Calculated properties

1. TiTa2Cr in P4/mmm, No. 123: r2SCAN field gradient Vzz (Ti) 0.41 ×10²¹ V/m², field gradient's asymmetry (Ti) 0.00, quadrupole coupling size (Ti) 2.44 MHz, highest NQR line (Ti) 0.523 MHz, field gradient Vzz (Ta) 3.28 ×10²¹ V/m², field gradient's asymmetry (Ta) 0.00
2. TiPd9Sn2 in P4/mmm, No. 123: r2SCAN electrons per atom (filled shells, Ti 3d) 2.6, band centre from the Fermi level (filled shells, Ti 3d) -2.68 eV, electrons per atom (filled shells, Pd 4d) 9.3, band centre from the Fermi level (filled shells, Pd 4d) -3.07 eV, electrons per atom (filled shells, Sn 5s) 1.4, band centre from the Fermi level (filled shells, Sn 5s) -7.77 eV
3. TaV2Pt in P4_2/mmc, No. 131: r2SCAN energy of formation -0.44 eV per atom
4. Sc2ZrNi4Ge4 in Immm: r2SCAN electrons per atom (filled shells, Sc 3d) 1.9, band centre from the Fermi level (filled shells, Sc 3d) -2.29 eV, electrons per atom (filled shells, Zr 4d) 3.2, band centre from the Fermi level (filled shells, Zr 4d) -2.38 eV, electrons per atom (filled shells, Ni 3d) 8.9, band centre from the Fermi level (filled shells, Ni 3d) -2.09 eV
5. C28H28N4O2S2 in P-1, No. 2: r2SCAN+rVV10 nearest neighbours (H–N) 1.04 Å, nearest neighbours (C–H) 1.08 Å, nearest neighbours (C–O) 1.33 Å, nearest neighbours (C–C) 1.34 Å, nearest neighbours (C–N) 1.34 Å, nearest neighbours (C–S) 1.68 Å
6. Y7C2Sb3 in Cmmm, No. 65: r2SCAN nearest neighbours (Y–C) 2.39 Å, nearest neighbours (Y–Sb) 3.24 Å
7. NH4AgMoS4 in I-4, No. 82: r2SCAN+rVV10 mean Bader basin volume (Ag) 20.7 Å³, mean Bader basin volume (Mo) 13.8 Å³, mean Bader basin volume (N) 15.8 Å³, mean Bader basin volume (H) 3.1 Å³, mean Bader basin volume (S) 29.3 Å³
8. Cs2HgTiS4 in Fddd, No. 70: r2SCAN+rVV10 nearest neighbours (Ti–S) 2.28 Å, nearest neighbours (Hg–S) 2.54 Å, nearest neighbours (Cs–S) 3.53 Å
9. Ni2GaAl4 in R-3m: r2SCAN absorption of a small sphere in water (400 to 700 nm) 19 μm²/μm³, absorption of a small sphere in water (700 to 1350 nm) 3.7 μm²/μm³
10. lithium sodium tetraborate (NaLiB4O7) in Fdd2, No. 43: r2SCAN gap slope with pressure 109 meV/GPa, calculated gap slope with log volume -7.01 eV, calculated least direct gap slope with log volume -7.01 eV, hydrostatic bulk modulus 64.1 GPa
11. RuAgZn in P4/nmm, No. 129: r2SCAN mean Bader charge (Ru) -0.15 e, mean Bader charge (Ag) -0.11 e, mean Bader charge (Zn) 0.26 e
12. LaNi2Al9 in I4_1/amd, No. 141: r2SCAN elastic constant (C11) 162 GPa, elastic constant (C12) 84.5 GPa, elastic constant (C13) 74.0 GPa, elastic constant (C33) 140 GPa, elastic constant (C44) 51.6 GPa, elastic constant (C66) 84.9 GPa
13. Ba3Pt8Cu in R3m, No. 160: r2SCAN reflectance (450 nm) 46 %, reflectance (550 nm) 54 %, reflectance (633 nm) 57 %, reflectance (650 nm) 57 %
14. BiAlO3 in I4/mcm, No. 140: r2SCAN electron density of states mass 0.41 m_e, effective density of conduction states at 300 K 6.7e+18 per cm³, distance to the next conduction band 2.18 eV, hole mass 1.5 m_e, hole density of states mass 3.0 m_e, effective density of valence states at 300 K 1.3e+20 per cm³
15. Tl2HgIn2Cl6 in P-1, No. 2: r2SCAN+rVV10 mean Bader charge (Tl) 0.76 e, mean Bader charge (Hg) 0.03 e, mean Bader charge (In) 1.19 e, mean Bader charge (Cl) -0.65 e
16. Y3Co6Al2 in Im-3m: r2SCAN+SOC orbital moments (spins along a, Y) -0.005 μB, orbital moments (spins along a, Co) 0.066 μB
17. CaCm2H8 in Immm, No. 71: HSE06 calculated band gap 0.97 eV
18. Pd6SnSb2 in P-62m: r2SCAN states at the Fermi level per eV per atom of its element (Pd 4d) 0.20, states at the Fermi level per eV per atom of its element (Sn 5s) 0.025, states at the Fermi level per eV per atom of its element (Sn 5p) 0.41, states at the Fermi level per eV per atom of its element (Sb 5s) 0.10, states at the Fermi level per eV per atom of its element (Sb 5p) 0.34
19. Pd7SnBi2P2 in I4/mmm, No. 139: r2SCAN plasma frequency 4.35 eV, rms Fermi velocity 6.55 ×10⁵ m/s, resistivity times mean free path 18.4 ×10⁻¹⁶ Ω m², lowest plasma frequency 1.93 eV, highest plasma frequency 5.15 eV, resistivity times mean free path along best axis 13.5 ×10⁻¹⁶ Ω m²
20. Ba2CdF6 in Immm, No. 71: r2SCAN electron density of states mass 0.60 m_e, effective density of conduction states at 300 K 1.2e+19 per cm³, distance to the next conduction band 2.31 eV, hole mass 8.5 m_e, hole density of states mass 13 m_e, effective density of valence states at 300 K 1.2e+21 per cm³
21. (O2)Sb(Cl2)F6 in P-1, No. 2: r2SCAN+rVV10 net moment 0.00 μB per atom
22. Cu2HfTe2Se in C2/m, No. 12: r2SCAN bulk modulus 48 GPa
23. VRh2Zn in Pmmm, No. 47: r2SCAN net moment 0.00 μB per atom
24. LiCa2LaTe4 in P2/m, No. 10: r2SCAN+rVV10 mean electron mass 0.43 electron masses
25. GdPtGe in Pnma, No. 62: r2SCAN energy of formation -1.17 eV per atom
26. FeSeS in P2/m, No. 10: r2SCAN+SOC valence spin splitting 0.00 meV, valence spin splitting coefficient α 0.00 eV Å, conduction spin splitting 0.00 meV, conduction spin splitting coefficient α 0.00 eV Å
27. Ta6Mo5Ni in Immm, No. 71: r2SCAN states at the Fermi level per eV per atom of its element (Ta 5d) 0.36, states at the Fermi level per eV per atom of its element (Mo 4d) 0.55, states at the Fermi level per eV per atom of its element (Ni 3d) 0.57
28. Pd6CuZn in P4/mmm, No. 123: r2SCAN elastic constant (C11) 205 GPa, elastic constant (C12) 155 GPa, elastic constant (C13) 162 GPa, elastic constant (C33) 205 GPa, elastic constant (C44) 69.0 GPa, elastic constant (C66) 61.4 GPa
29. Y3SbO7 in Cmcm, No. 63: r2SCAN+SOC valence spin splitting 0.00 meV, valence spin splitting coefficient α 0.00 eV Å, conduction spin splitting 0.00 meV, conduction spin splitting coefficient α 0.00 eV Å
30. RuRhAlSi in F-43m, No. 216: r2SCAN absorption of a small sphere in water (400 to 700 nm) 13 μm²/μm³, absorption of a small sphere in water (700 to 1350 nm) 6.1 μm²/μm³
31. YbPtSi in Pnma, No. 62: r2SCAN elastic constant (C11) 168 GPa, elastic constant (C12) 81.9 GPa, elastic constant (C13) 85.3 GPa, elastic constant (C22) 222 GPa, elastic constant (C23) 115 GPa, elastic constant (C33) 196 GPa
32. C10H12O2 in P-1, No. 2: r2SCAN+rVV10 mean electron mass 2.20 electron masses